DFT results

Task: estimate the r2SCAN, of the electrons alone, at long wavelengths result for BiGaO3 [Pmc21].
Answer: double refraction 0.194 and refractive index n 2.270

Task: estimate the G0W0@r2SCAN result for AuHgCd [P3m1].
Answer: τe at 2 eV (G₀W₀) 14.6 fs, inelastic mean free path of electrons at 2 eV from one-shot GW 17.7 nm, inelastic mean free path of electrons at 5 eV from one-shot GW 4.7 nm, quasihole lifetime at 2 eV from one-shot GW 11.3 fs and hole IMFP at 2 eV (G0W0) 12.1 nm